Calculated properties

Within DFT-HSE06, V_O defect in the interface region of a-SiO₂ on a-InGaZnO₄ (5.6 Å into the amorphous SiO2 from interface 2, at a site bonded to 2 Si) (remark: one site in one model; a metastable level; this method missed its lab check) is found to have an ε(+1/0) − E_VBM, a-InGaZnO₄ of 0.64 eV, a conduction band minimum of amorphous InGaZnO₄ minus the (+1/0) charge transition level of 1.98 eV, an ε(+1/0) − E_VBM, a-SiO₂ of 1.43 eV and a conduction band minimum of amorphous SiO₂ minus the (+1/0) charge transition level of 6.05 eV.
an O-vacancy defect with SH added, near the a-Al₂O₃/a-InGaZnO₄ heterointerface (0.2 Å into the amorphous InGaZnO4 from interface 1) was studied in HISS (remark: one site in one model; a metastable level in HSE06; the glass itself may hold the carrier; the passivant doesn't stay bonded at the defect; the same calculation in HSE06 missed its lab check), where its ε(+3/+2) − E_VBM, a-InGaZnO₄ equals 3.22 eV.